DFT results

Formula & Case & Method & Remark & ¹⁷O quadrupole coupling constant (C_Q) [MHz] \\
\hline
amorphous phase of In-Ga-Zn-O with 1:3:6 cation stoichiometry & O atom (bonded to 1 Ga and 2 Zn; 3.66 Å from the defect) at an O vacancy holding one H (charge -1; as H on metal; the missing O was bonded to 1 Ga and 3 Zn; nearest metals Zn at 1.5 Å, Ga at 1.7 Å, Zn at 2.0 Å, Zn at 2.3 Å and Ga at 3.4 Å) & LAK on r2SCAN geometries & such values missed their lab check; a learned potential made the glass; metals trap two of the electrons, and in HSE06 such forms are almost never as stable as charge +1 & 4.12 \\
amorphous phase of In-Ga-Zn-O with 2:1:1 cation stoichiometry & O atom (bonded to 2 In, 1 Ga and 1 Zn; 2.86 Å from the defect) at an O vacancy (charge 0; the missing O was bonded to 1 In and 2 Ga; nearest metals Ga at 1.1 Å, Ga at 1.7 Å, In at 2.6 Å, In at 3.0 Å and Zn at 3.3 Å) & LAK on r2SCAN geometries & such values missed their lab check; a learned potential made the glass; the sign means little, as η is near 1 & -1.40 \\